DD-RSH-CAM + a hydrogenic model with r2SCAN's band mass run on α-GeSe (Pnma), Gd on Ge's site (remark: this method missed its lab check; 4f levels left out) finished: donor level (0/+) above E_v = 1.30 eV, donor level (0/+) below E_c = 0.01 eV
DFT-HSE06 run on hexagonal lanthana (P-3m1), N at the O position, spin-polarized, total moment 1 μB at charge state +6 and 0 μB at charge state +5, not the lowest-energy structure but a metastable one at charge state +5 (remark: it has rearranged away from the named sites; one charge is never the lowest (negative U); an unsure charge correction; the host itself traps this carrier about as well) finished: transition level (5+/6+) above E_v = 0.66 eV, transition level (5+/6+) below E_c = 4.58 eV
DFT-HSE06 run on zinc-blende GaAs (F-43m), Ga on As's site next to interstitial H, net spin 0 μB at charge +1 and 1 μB at charge 0 (remark: the spin is unsure) finished: donor level (0/+) above E_v = 0.21 eV, donor level (0/+) below E_c = 1.14 eV
DD-RSH-CAM run on rhombohedral Bi2Se3 (R-3m), interstitial Pd (remark: a lower state may be missing; spin-orbit coupling matters here, and is left out; less sure for a partly filled d or f shell; this method missed its lab check) finished: donor level (0/+) above E_v = 0.56 eV, donor level (0/+) below E_c = 0.18 eV
DFT-r2SCAN run on diamond cubic silicon, defect pair of a substitutional Sb dopant and a substitutional C dopant, overall spin moment 0 μB when the defect charge is +1, 1 μB when it is 0 (remark: the pair isn't bound at some charges; this method missed its lab check) finished: donor level (0/+) above E_v = 0.67 eV, donor level (0/+) below E_c = 0.10 eV
DFT-HSE06 run on α-Al2O3 (R-3c), Hg on Al's site, net spin 1 μB at charge 0 and 0 μB at charge -1 finished: acceptor level (−/0) above E_v = 1.85 eV, acceptor level (−/0) below E_c = 6.26 eV
DD-RSH-CAM run on ordered GeSe0.25S0.75 (P-1), Mo at the Ge position, chemically ordered alloy, 2i site, 3 S neighbors, mean bond length 2.44 Å (remark: a charge may not be stable; less sure for a partly filled d or f shell) finished: acceptor level (−/0) above E_v = 1.21 eV, acceptor level (−/0) below E_c = 0.36 eV, double acceptor level (2−/−) above E_v = 1.41 eV, double acceptor level (2−/−) below E_c = 0.17 eV
DFT-HSE06 run on α-quartz germania, defect pair of Al at the Ge position and Al at the Ge position, most favourable atomic arrangement for each defect charge (remark: the pair may not be bound; not checked against measurements) finished: double acceptor level (2−/−) above E_v = 3.13 eV, rate of change with pressure of E_T − E_V for the (-1/-2) level = -28 meV/GPa, pressure derivative of the (-1/-2) level depth below the conduction-band minimum = 84 meV/GPa
DD-RSH-CAM run on 2H-molybdenum diselenide, Bi at the Mo position (remark: spin-orbit coupling matters here, and is left out; a charge may not be stable; this method missed its lab check) finished: donor level (0/+) above E_v = 0.05 eV, donor level (0/+) below E_c = 1.34 eV
DFT-r2SCAN run on monoclinic HfO2 (P21/c), W on Hf's site next to Y on Hf's site, in its lowest form at each charge (remark: not checked against measurements) finished: donor level (0/+) above E_v = 2.46 eV, rate of change with pressure of E_T − E_V for the (+1/0) level = 10 meV/GPa, pressure derivative of the (+1/0) level depth below the conduction-band minimum = -5 meV/GPa
DFT-HSE06 run on As2Se3 (arsenic selenide) (C2/m), Sr at the As position, 4i Wyckoff site, 3 Se neighbours, mean distance 2.47 Å (remark: a charge may not be stable; this method missed its lab check) finished: transition level (−/+) above E_v = 0.08 eV, transition level (−/+) below E_c = 0.94 eV
r2SCAN+rVV10 on r2SCAN geometries run on single Rh impurity in organosilicate low-k glass (SiCOH) with one methyl group for each three Si, average of the lowest-energy sites of the cells (remark: not checked against measurements; the glass is a bond-switching model) finished: double donor level (+/2+) above E_v = 0.50 eV, donor level (0/+) above E_v = 2.59 eV, acceptor level (−/0) above E_v = 4.71 eV
DFT-r2SCAN run on 2H-tungsten disulphide, W-site vacancy, overall spin moment 0 μB when the defect charge is 0, 1 μB when it is -1 (remark: this method missed its lab check) finished: acceptor level (−/0) above E_v = 0.10 eV, acceptor level (−/0) below E_c = 0.98 eV
HISS run on wurtzite AlN (P63mc), Mo on Al's site, net spin 1 μB at charge +2 and 2 μB at charge +1 (remark: this method missed its lab check) finished: double donor level (+/2+) above E_v = 1.86 eV, double donor level (+/2+) below E_c = 4.76 eV
DFT-r2SCAN run on cubic yttria (Ia-3), defect pair of Hf at the Y position and Ge at the Y position, most favourable atomic arrangement for each defect charge (remark: its two charges lie on unlike sites or axes; not checked against measurements) finished: acceptor level (−/0) above E_v = 3.97 eV, rate of change with pressure of E_T − E_V for the (0/-1) level = 27 meV/GPa, pressure derivative of the (0/-1) level depth below the conduction-band minimum = 0 meV/GPa
DD-r2SCAN run on monoclinic zirconium dioxide (P21/c), Tc at the Zr position, spin-polarized, total moment 2 μB at charge state -3 and 1 μB at charge state -4, not the lowest-energy structure but a metastable one at charge state -4 (remark: one charge is never the lowest (negative U); the spin is unsure) finished: transition level (4−/3−) above E_v = 5.84 eV, transition level (4−/3−) below E_c = 0.17 eV
DFT-HSE06 run on HfSiO4 (hafnium orthosilicate) (I41/amd), Ta at an interstitial site (remark: a lower state may be missing; spin-orbit coupling matters here, and is left out; less sure for a partly filled d or f shell; the host's gap may be too narrow; this method missed its lab check) finished: transition level (3+/4+) above E_v = 2.85 eV, transition level (3+/4+) below E_c = 4.39 eV, triple donor level (2+/3+) above E_v = 3.82 eV, triple donor level (2+/3+) below E_c = 3.43 eV, double donor level (+/2+) above E_v = 4.76 eV, double donor level (+/2+) below E_c = 2.48 eV
DD-RSH-CAM run on ordered Sc0.125Al0.875N (Cm), Mg at the Al position, chemically ordered alloy, 2a site, 4 N neighbors, mean bond length 1.91 Å (remark: the carriers may be the host's own; a charge may not be stable; this method missed its lab check) finished: donor level (0/+) above E_v = 0.96 eV, donor level (0/+) below E_c = 5.04 eV
DD-RSH-CAM run on GaAl3P4 (P-43m), Cr on Al's site, an ordered alloy (remark: less sure for a partly filled d or f shell; this method missed its lab check) finished: donor level (0/+) above E_v = 0.24 eV, donor level (0/+) below E_c = 2.22 eV, acceptor level (−/0) above E_v = 1.11 eV, acceptor level (−/0) below E_c = 1.35 eV
DFT-HSE06 run on ordered In0.25Al0.75P (P-43m), Pd at the In position, chemically ordered alloy (remark: less sure for a partly filled d or f shell; the host's gap may be too narrow) finished: donor level (0/+) above E_v = 0.37 eV, donor level (0/+) below E_c = 2.03 eV, acceptor level (−/0) above E_v = 1.07 eV, acceptor level (−/0) below E_c = 1.33 eV, double acceptor level (2−/−) above E_v = 1.84 eV, double acceptor level (2−/−) below E_c = 0.56 eV
DFT-HSE06 run on diamond (carbon), substitutional S dopant, overall spin moment 1 μB when the defect charge is +1, 0 μB when it is 0 finished: donor level (0/+) above E_v = 3.76 eV, donor level (0/+) below E_c = 1.54 eV
r2SCAN with HSE06 band edges + a polaron self-interaction correction run on HfZrO4 (P-1), Sc on Zr's site, an ordered alloy (remark: less sure for a partly filled d or f shell; a charge may not be stable; the host's gap may be too narrow; this method missed its lab check) finished: donor level (0/+) above E_v = 0.81 eV, donor level (0/+) below E_c = 4.57 eV, acceptor level (−/0) above E_v = 0.84 eV, acceptor level (−/0) below E_c = 4.54 eV
DD-RSH-CAM run on zircon-type ZrSiO4, Ru at an interstitial site (remark: a lower state may be missing; less sure for a partly filled d or f shell; this method missed its lab check) finished: donor level (0/+) above E_v = 5.53 eV, donor level (0/+) below E_c = 2.47 eV, transition level (2−/0) above E_v = 6.30 eV, transition level (2−/0) below E_c = 1.70 eV
HISS run on monoclinic gallium(III) oxide, defect pair of an O-site vacancy and Ca at the Ga position, O site with 3 Ga neighbours at a mean 1.91 Å and Ga site with 6 O neighbours at a mean 2.00 Å, magnetic moment 1 μ_B at q = 0 and 0 μ_B at q = -1, metastable configuration at q = -1 (remark: one charge is never the lowest (negative U); this method missed its lab check) finished: acceptor level (−/0) above E_v = 3.99 eV, acceptor level (−/0) below E_c = 1.40 eV
HSE06 + a hydrogenic model with r2SCAN's band mass run on MgZn7Se8 (F-43m), B on Mg's site, an ordered alloy (remark: the host's gap may be too narrow; this method missed its lab check) finished: donor level (0/+) above E_v = 2.47 eV, donor level (0/+) below E_c = 0.02 eV
HISS run on bixbyite scandia, Sc-site vacancy, Sc site surrounded by 6 O atoms averaging 2.12 Å away, m_tot(q = +1) = 0 μB, m_tot(q = 0) = 1 μB (remark: the spin is unsure; may be a broken-symmetry spin state; this method missed its lab check) finished: donor level (0/+) above E_v = 1.49 eV, donor level (0/+) below E_c = 5.16 eV
DD-r2SCAN run on rutile stannic oxide (P42/mnm), Ir at the Sn position, most favourable atomic arrangement for each defect charge (remark: not checked against measurements) finished: double donor level (+/2+) above E_v = 0.56 eV, rate of change with pressure of E_T − E_V for the (+2/+1) level = -1 meV/GPa, pressure derivative of the (+2/+1) level depth below the conduction-band minimum = 55 meV/GPa
DFT-r2SCAN run on an extra Ge atom in amorphous silicon oxycarbide with 9% C and no H, mean over cells' lowest sites (remark: not checked against measurements; the glass is a bond-switching model; a charge between them is left out, as it didn't stay on the guest) finished: transition level (0/2+) above E_v = 1.98 eV
DD-r2SCAN run on rocksalt magnesia, defect pair of Sc at the Mg position and B at the Mg position, most favourable atomic arrangement for each defect charge (remark: not checked against measurements) finished: double donor level (+/2+) above E_v = 6.38 eV, rate of change with pressure of E_T − E_V for the (+2/+1) level = -13 meV/GPa, pressure derivative of the (+2/+1) level depth below the conduction-band minimum = 78 meV/GPa
HSE06 + a hydrogenic model with r2SCAN's band mass run on rocksalt lead(II) selenide (Fm-3m), As at the Se position (remark: spin-orbit coupling matters here, and is left out; this method missed its lab check) finished: acceptor level (−/0) above E_v = 0.00 eV, acceptor level (−/0) below E_c = 0.72 eV
DFT-r2SCAN run on single Ir impurity in hydrogenated a-SiC with 42% H, average of the lowest-energy sites of the cells (remark: not checked against measurements; the glass is a bond-switching model; charge or spin leaves the guest in some cells) finished: donor level (0/+) above E_v = 0.62 eV, acceptor level (−/0) above E_v = 1.40 eV
r2SCAN with HSE06 band edges run on Al7BN8 (Cm), Au at the Al position, alloy with ordered site occupancy, 4b crystallographic site with 4 adjacent nitrogen atoms, 1.90 Å away on average (remark: spin-orbit coupling matters here, and is left out; less sure for a partly filled d or f shell; the host's gap may be too narrow) finished: double donor level (+/2+) above E_v = 0.54 eV, double donor level (+/2+) below E_c = 4.55 eV, donor level (0/+) above E_v = 1.63 eV, donor level (0/+) below E_c = 3.45 eV